DFT results

When Zr₄PN₂ [No. 63] is calculated with r2SCAN, the bare conduction-electron plasma energy Ep is 3.22 eV, the lowest bare plasma energy over all polarisations is 2.64 eV, the lowest plasmon energy ħω_pl is 17.47 eV, the LSPR quality factor −ε′/ε″ (λ = 633 nm) is 0.02, the opaque-surface solar absorptance α_sol is 42 % and the VLT (10 nm film) is 22 %. When VWRh₆ [No. 123] is calculated with r2SCAN, the bare conduction-electron plasma energy Ep is 5.60 eV, the lowest plasmon energy ħω_pl is 9.65 eV, the opaque-surface solar absorptance α_sol is 30 %, the VLT (10 nm film) is 6 %, the width of the hyperbolic frequency range is 0.00 eV and the mean interband ε″ (800–2500 nm) is 60. When Ra4Pd [P2/m] is calculated with r2SCAN+rVV10, the bare conduction-electron plasma energy Ep is 1.88 eV, the lowest bare plasma energy over all polarisations is 1.81 eV, the lowest plasmon energy ħω_pl is 5.83 eV, the LSPR quality factor −ε′/ε″ (λ = 633 nm) is 0.44, the opaque-surface solar absorptance α_sol is 44 % and the VLT (10 nm film) is 40 %. We ran r2SCAN+rVV10 on SnSbTe₂ [No. 123] and found that its bare conduction-electron plasma energy Ep is 6.68 eV, its lowest bare plasma energy over all polarisations is 6.63 eV, its lowest plasmon energy ħω_pl is 5.53 eV, its LSPR quality factor −ε′/ε″ (λ = 633 nm) is 1.1, its opaque-surface solar absorptance α_sol is 21 % and its VLT (10 nm film) is 18 %. We ran r2SCAN on ScPd₆Bi [No. 123] and found that its bare conduction-electron plasma energy Ep is 3.44 eV, its opaque-surface solar absorptance α_sol is 41 %, its VLT (10 nm film) is 15 %, its width of the hyperbolic frequency range is 0.00 eV and its mean interband ε″ (800–2500 nm) is 35. We ran r2SCAN on AgNi₂S₄ [No. 227] and found that its bare conduction-electron plasma energy Ep is 2.31 eV, its lowest plasmon energy ħω_pl is 20.25 eV, its LSPR quality factor −ε′/ε″ (λ = 633 nm) is 0.01, its opaque-surface solar absorptance α_sol is 52 %, its VLT (10 nm film) is 36 % and its mean interband ε″ (800–2500 nm) is 22. When TmNiAl [No. 189] is calculated with r2SCAN, the bare conduction-electron plasma energy Ep is 4.27 eV, the lowest bare plasma energy over all polarisations is 3.49 eV, the lowest plasmon energy ħω_pl is 15.52 eV, the opaque-surface solar absorptance α_sol is 40 %, the VLT (10 nm film) is 22 % and the width of the hyperbolic frequency range is 0.00 eV. When Sr₂Pt₇AlP₃ [No. 119] is calculated with r2SCAN, the bare conduction-electron plasma energy Ep is 2.41 eV, the lowest bare plasma energy over all polarisations is 0.77 eV, the lowest plasmon energy ħω_pl is 15.72 eV, the LSPR quality factor −ε′/ε″ (λ = 633 nm) is 0.04, the opaque-surface solar absorptance α_sol is 45 % and the VLT (10 nm film) is 27 %. We ran r2SCAN on MgZn2-type ErOs₂ and found that its bare conduction-electron plasma energy Ep is 4.06 eV, its lowest bare plasma energy over all polarisations is 3.63 eV, its lowest plasmon energy ħω_pl is 8.87 eV, its LSPR quality factor −ε′/ε″ (λ = 633 nm) is 0.05, its opaque-surface solar absorptance α_sol is 37 % and its VLT (10 nm film) is 15 %. When LaMg₂Ni₂ [No. 12] is calculated with r2SCAN, the bare conduction-electron plasma energy Ep is 4.00 eV, the lowest bare plasma energy over all polarisations is 3.50 eV, the lowest plasmon energy ħω_pl is 11.16 eV, the LSPR quality factor −ε′/ε″ (λ = 633 nm) is 0.33, the opaque-surface solar absorptance α_sol is 38 % and the VLT (10 nm film) is 27 %. We ran r2SCAN on Mg [P63/mmc] and found that its bare conduction-electron plasma energy Ep is 7.51 eV, its lowest bare plasma energy over all polarisations is 7.21 eV, its lowest plasmon energy ħω_pl is 10.82 eV, its LSPR quality factor −ε′/ε″ (λ = 633 nm) is 3.7, its opaque-surface solar absorptance α_sol is 8 % and its VLT (10 nm film) is 26 %. When La4YGa5 [P4/mmm] is calculated with r2SCAN, the bare conduction-electron plasma energy Ep is 3.40 eV, the lowest bare plasma energy over all polarisations is 2.73 eV, the lowest plasmon energy ħω_pl is 12.67 eV, the LSPR quality factor −ε′/ε″ (λ = 633 nm) is 0.23, the opaque-surface solar absorptance α_sol is 38 % and the VLT (10 nm film) is 18 %.